CaMnSbO₆ [P3̄1c] was studied in r²SCAN+U, where its volume scaling exponent of the magnetic moment equals 0.39 and its bulk modulus under hydrostatic loading equals 98.8 GPa.

SrEuBr₄ [P2/m] was studied in r²SCAN+rVV10 shifted to the HSE06 gap, where its refractive index at 589 nm normal to the bc plane equals 1.73, its index of refraction for c-polarized light (589 nm) equals 1.77 and its refractive index along the b axis at 589 nm equals 1.78.

Within r2SCAN, Y11Co4In9 [Cmmm] is found to have a number of 5p electrons per indium atom in filled states of 2.3 and a centre of gravity of the occupied In 5p states with respect to the Fermi energy of -2.21 eV.

Within r2SCAN, YHf₄S₈ [R3̄m] is found to have a shear modulus G of 44.0 GPa, an E-modulus of 108 GPa, a Poisson's ratio of 0.22, a crystallographic density Dx of 6.12 g/cm^3, a bulk modulus under hydrostatic loading of 61.7 GPa and an elastic anisotropy (universal index) of 0.87.

BaCuAg [I4̄m2] was studied in r2SCAN, where its Fermi-level density of states equals 0.48 per eV per atom.

Ti₂NbRh₅ [Pbam] was studied in r2SCAN, where its enthalpy of formation equals -0.70 eV atom⁻¹.

Within r²SCAN+U, Li₄BaCu₃F₁₂ [Im3̄] is found to have a magnetic moment on the copper atom of 0.79 μ_B and a magnetic moment on the fluorine atom of 0.05 μ_B.

Zr₂VAgN [P4/mmm] was studied in r2SCAN, where its L* (CIELAB colour) equals 78, its CIELAB a* (+ red, − green) equals -4, its b* (CIELAB color) equals 2 and its CIELAB chroma C* equals 5.